Simulation summary

| compound | case | functional | remark | base-10 logarithm of the reaction probability per incident gas molecule at 300 °C, if not blocked by the layer |
|---|---|---|---|---|
| bond-breaking step CH<sub>3</sub>OH* → CH<sub>3</sub>O* + H* on oxygen-precovered molybdenum (110), 8.0 O nm⁻² | 1.12 nm² surface supercell | harmonic transition-state theory on rev-vdW-DF2 | this method missed its lab check on clean surfaces' barriers; any barrier to entering the layer is left out | -0.3 |
| CH<sub>3</sub>CH<sub>2</sub>OH(a) → CH<sub>3</sub>CH<sub>2</sub>O(a) + H(a) on Ru(0001) precovered with 0.6 p-cymene/nm² | 1.59 nm² cell, cymene: p-cymene | harmonic transition-state theory on RPBE//rev-vdW-DF2 | any barrier to entering the layer is left out | -9.3 |
| CH<sub>3</sub>OH* → CH<sub>2</sub>OH* + H* on Rh(111) precovered with 3.0 PF<sub>3</sub>/nm² | 1.01 nm² surface supercell | harmonic transition-state theory on r2SCAN+rVV10//rev-vdW-DF2 | the same calculation in rev-vdW-DF2 missed its lab check on clean surfaces' barriers; any barrier to entering the layer is left out; the slab's lower magnetic state isn't used | -0.6 |